First-principles data

[harmonic transition-state theory on RPBE//rev-vdW-DF2] surface step Si₂H₆* + Cl* → SiH₃SiH₂* + HCl* on the Ni/Si-terminated NiSi(111) surface at a preadsorbed Cl coverage of 6.9 nm⁻², slab cell with a surface area of 1.16 nm² (remark: the surface itself rearranges): log₁₀(k_−1/s⁻¹), reverse step, per site with θ = 1 for each reacting adsorbate, T = 300 °C = 0.6
[harmonic transition-state theory on rev-vdW-DF2] reaction Ru(C2H5)Cp(CO)2* + O* → Ru(cyclo[CCHCHCHCH])(C2H5)(CO)2* + OH* on Ru(10-11) (remark: this method missed its lab check on barriers; a ligand is bound by another atom than usual; an adsorbate's ring lies on the surface, and has nearly left its metal): log₁₀(k_−1/s⁻¹), reverse step, per site with θ = 1 for each reacting adsorbate, T = 300 °C = -2.9
[harmonic transition-state theory on r2SCAN+rVV10//rev-vdW-DF2] reaction Mo(CH2CHCH2)Cp(CO)2* + O* → Mo(cyclo[CCHCHCHCH])(CH2CHCH2)(CO)2* + OH* on Mo(110) (remark: the same calculation in rev-vdW-DF2 missed its lab check on barriers; an adsorbate's ring lies on the surface, and has nearly left its metal): log₁₀(k_−1/s⁻¹), reverse step, per site with θ = 1 for each reacting adsorbate, T = 300 °C = 0.8
[harmonic transition-state theory on rev-vdW-DF2] reaction CpH* → (Cp)* + H* on Ni-terminated δ-Ni2Si(100) (axes b < a < c) precovered with 15.3 Si per nm², slab cell with a surface area of 1.05 nm² (remark: this method missed its lab check on clean surfaces' barriers; the surface itself rearranges): log₁₀(k_−1/s⁻¹), reverse step, per site with θ = 1 for each reacting adsorbate, T = 300 °C = 5.5
[harmonic transition-state theory on RPBE//rev-vdW-DF2] the reaction SiH2Cl2* → SiH2Cl* + Cl* on Si-terminated Mo3Si(110) precovered with 3.7 PF3 per nm², 1.35 nm² cell (remark: the layer rearranges into a higher form than its reference, and a lower one may exist): log₁₀(k_−1/s⁻¹), reverse step, per site with θ = 1 for each reacting adsorbate, T = 300 °C = 3.8, decadic logarithm of the reactive sticking coefficient at 300 °C in the absence of blocking by the layer = -16.9
[harmonic transition-state theory on RPBE//rev-vdW-DF2] the reaction SiH3SiH* → SiH3* + SiH* on Si-terminated ZrSi2(021) (axes c < a < b) (remark: the barrier may be far too high, as the path may not begin at the reactant's lowest pose; the path may not begin at the reactant's pose): log₁₀(k_−1/s⁻¹), reverse step, per site with θ = 1 for each reacting adsorbate, T = 300 °C = 2.3
[harmonic transition-state theory on r2SCAN+rVV10//rev-vdW-DF2] the reaction SiH2I2* → SiHI2* + H* on Si-terminated tetragonal MoSi2(112) precovered with 6.5 Br per nm², 1.24 nm² cell (remark: the same calculation in rev-vdW-DF2 missed its lab check on clean surfaces' barriers; the surface itself rearranges; the layer rearranges into a higher form than its reference, and a lower one may exist; the layer has a lower arrangement that the search missed): log₁₀(k_−1/s⁻¹), reverse step, per site with θ = 1 for each reacting adsorbate, T = 300 °C = 0.4
[harmonic transition-state theory on optB88-vdW//rev-vdW-DF2] reaction cyclo[C(CH2)CCHCHCH]* → cyclo[C(CH)CCHCHCH]* + H* on Si-terminated PtSi(011) (axes b < a < c) precovered with 15.8 Si per nm², slab cell with a surface area of 1.58 nm² (remark: the same calculation in rev-vdW-DF2 missed its lab check on clean surfaces' barriers; the surface itself rearranges; the layer rearranges into a lower form than its reference; an adsorbed state may be short-lived; the layer rearranges into a higher form than its reference, and a lower one may exist; the search may have missed a lower arrangement of the layer): log₁₀(k_−1/s⁻¹), reverse step, per site with θ = 1 for each reacting adsorbate, T = 300 °C = 3.8
[harmonic transition-state theory on optB88-vdW//rev-vdW-DF2] surface AlH(CH₃)₂ splitting into AlH(CH₃) and CH₃, all adsorbed, on Al/Sc-terminated Al₃Sc(111) precovered with 4.3 N(CH₃)₂ per nm², slab cell with a surface area of 1.16 nm² (remark: the same calculation in rev-vdW-DF2 missed its lab check on clean surfaces' barriers; the layer rearranges into a higher form than its reference, and a lower one may exist; the barrier may be far too high, as the path may not begin at the reactant's lowest pose; the surface itself rearranges): log₁₀(k_−1/s⁻¹), reverse step, per site with θ = 1 for each reacting adsorbate, T = 300 °C = -0.9
[harmonic transition-state theory on r2SCAN+rVV10//rev-vdW-DF2] elementary step SiClCH₂CHCH₂* → CH₂CHCH₂* + SiCl* on CoSi₂(110) with mixed Co/Si termination (remark: the same calculation in rev-vdW-DF2 missed its lab check on barriers; a lower minimum than the products' lies just after the saddle): log₁₀(k_−1/s⁻¹), reverse step, per site with θ = 1 for each reacting adsorbate, T = 300 °C = 1.2
[harmonic transition-state theory on rev-vdW-DF2] reaction Rh(EtCp)(cod)* → Rh(cod)* + (EtCp)* on Rh(100), cod: 1,5-cyclooctadiene (remark: this method missed its lab check on barriers; only an estimate, as no saddle converged): log₁₀(k_−1/s⁻¹), reverse step, per site with θ = 1 for each reacting adsorbate, T = 300 °C = -13.4, reactive sticking coefficient at 300 °C (log10) = 0.0
[harmonic transition-state theory on optB88-vdW//rev-vdW-DF2] chlorine loss from adsorbed SiH₂Cl₂ (SiH₂Cl₂* → SiH₂Cl* + Cl*) on the Si-terminated C54-TiSi₂(111) slab carrying 10.3 preadsorbed CH₃/nm², slab cell with a surface area of 1.36 nm² (remark: the same calculation in rev-vdW-DF2 missed its lab check on clean surfaces' barriers; the surface itself rearranges; the layer rearranges into a higher form than its reference, and a lower one may exist; an adsorbed state may be short-lived; the layer has a lower arrangement that the search missed; the layer rearranges into a lower form than its reference; may include a further rebuilding of the surface; the barrier may be too low, as DFT didn't follow the whole path; may be too fast, as any rise to the separated fragments isn't counted): log₁₀(k_−1/s⁻¹), reverse step, per site with θ = 1 for each reacting adsorbate, T = 300 °C = 3.2
[harmonic transition-state theory on RPBE//rev-vdW-DF2] TaF₅* → TaF₄* + F* on I-precovered, Al-terminated Al₃Ta(110) (2.9 I/nm²), slab cell with a surface area of 1.4 nm²: log₁₀(k_−1/s⁻¹), reverse step, per site with θ = 1 for each reacting adsorbate, T = 300 °C = 9.3, decadic logarithm of the reactive sticking coefficient at 300 °C in the absence of blocking by the layer = -0.7
[harmonic transition-state theory on rev-vdW-DF2] Co(CO)₂(NO)(ads) → Co(CO)₂(ads) + NO(ads) on Co(0001) (remark: this method missed its lab check on barriers): log₁₀(k_−1/s⁻¹), reverse step, per site with θ = 1 for each reacting adsorbate, T = 300 °C = 10.6
[harmonic transition-state theory on rev-vdW-DF2] reaction Ir(CH2CHCH2)(CH2CCH2)* → Ir(CH2CHCH2)* + CH2CCH2* on Si-terminated IrSi(011) (axes b < a < c) precovered with 15.3 Si per nm², slab cell with a surface area of 1.57 nm² (remark: this method missed its lab check on clean surfaces' barriers; the surface itself rearranges; an adsorbed state may be short-lived; the saddle has no imaginary mode on a rigid slab; the layer is metastable; the saddle is mainly another motion than the bond's breaking): log₁₀(k_−1/s⁻¹), reverse step, per site with θ = 1 for each reacting adsorbate, T = 300 °C = -10.3
[harmonic transition-state theory on optB88-vdW//rev-vdW-DF2] dissociation of adsorbed Si₃H₈ into SiH₃SiH₂SiH₂* and H* on Si-terminated TaSi₂(10-12) bearing 3.9 N(CH₃)₂ per nm², slab cell with a surface area of 1.53 nm² (remark: the same calculation in rev-vdW-DF2 missed its lab check on clean surfaces' barriers; the surface itself rearranges; the layer rearranges into a higher form than its reference, and a lower one may exist; an adsorbed state may be short-lived): log₁₀(k_−1/s⁻¹), reverse step, per site with θ = 1 for each reacting adsorbate, T = 300 °C = 5.3
[harmonic transition-state theory on rev-vdW-DF2] Al(CH₃)₃F* + WOF₃* → Al(CH₃)₂F* + WO(CH₃)F₃* on W(110) (remark: this method missed its lab check on barriers; a bond is so stretched that an adsorbate may be little more than its pieces; a lower path, on which other bonds change too, may exist; further bonds break past the saddle): log₁₀(k_−1/s⁻¹), reverse step, per site with θ = 1 for each reacting adsorbate, T = 300 °C = -2.7
[harmonic transition-state theory on r2SCAN+rVV10//rev-vdW-DF2] reaction Ni(tmeda)(C2H5)Cl* → Ni(tmeda)Cl* + C2H5* on Al-terminated Ni2Al3(10-11), tmeda: tetramethylethylenediamine (remark: the same calculation in rev-vdW-DF2 missed its lab check on barriers): log₁₀(k_−1/s⁻¹), reverse step, per site with θ = 1 for each reacting adsorbate, T = 300 °C = -4.9
[harmonic transition-state theory on r2SCAN+rVV10//rev-vdW-DF2] H loss from adsorbed CH₄ to give CH₃* and H* on the Al/Co termination of CoAl(110) after preadsorption of 6.6 Al(CH₃)/nm², slab cell with a surface area of 0.91 nm² (remark: the same calculation in rev-vdW-DF2 missed its lab check on clean surfaces' barriers; the layer rearranges into a higher form than its reference, and a lower one may exist; the barrier may be too high, as the path starts above the reactants' lowest state; the slab's lower magnetic state isn't used): log₁₀(k_−1/s⁻¹), reverse step, per site with θ = 1 for each reacting adsorbate, T = 300 °C = 7.4
[harmonic transition-state theory on optB88-vdW//rev-vdW-DF2] the reaction CH2C(C)CH2* → CH2C(C)CH* + H* on Al-terminated RuAl(100) precovered with 1.9 tmm per nm², 1.07 nm² cell, tmm: trimethylenemethane (remark: the same calculation in rev-vdW-DF2 missed its lab check on clean surfaces' barriers): log₁₀(k_−1/s⁻¹), reverse step, per site with θ = 1 for each reacting adsorbate, T = 300 °C = 8.1
[harmonic transition-state theory on RPBE//rev-vdW-DF2] reaction Ir(EtCp)(chd)* → Ir(EtCp)* + chd* on Ir(100), chd: 1,3-cyclohexadiene (remark: a much lower path may exist; DFT didn't follow the whole path): log₁₀(k_−1/s⁻¹), reverse step, per site with θ = 1 for each reacting adsorbate, T = 300 °C = -48.7, reactive sticking coefficient at 300 °C (log10) = -37.7
[harmonic transition-state theory on r2SCAN+rVV10//rev-vdW-DF2] reaction TaH2(NH2)Cp2* → TaH(NH2)Cp2* + H* on N-terminated ε-TaN(10-11) (remark: the same calculation in rev-vdW-DF2 missed its lab check on barriers; an adsorbate's ring lies on the surface, and has nearly left its metal; an H atom lies under the surface at this top, so a lower path may exist): log₁₀(k_−1/s⁻¹), reverse step, per site with θ = 1 for each reacting adsorbate, T = 300 °C = -0.3
[harmonic transition-state theory on RPBE//rev-vdW-DF2] the reaction SiCl4* → SiCl3* + Cl* on Si-terminated NiSi2(111) precovered with 3.5 CH3 per nm², 1.15 nm² cell (remark: the saddle is mainly another motion than the bond's breaking): log₁₀(k_−1/s⁻¹), reverse step, per site with θ = 1 for each reacting adsorbate, T = 300 °C = -4.1, decadic logarithm of the reactive sticking coefficient at 300 °C in the absence of blocking by the layer = -18.3
[harmonic transition-state theory on RPBE//rev-vdW-DF2] reaction TiCpCl2* → TiCl2* + (Cp)* on Si/Ti-terminated Ti5Si3(0001) (remark: the program warned about an electronic state): log₁₀(k_−1/s⁻¹), reverse step, per site with θ = 1 for each reacting adsorbate, T = 300 °C = 6.8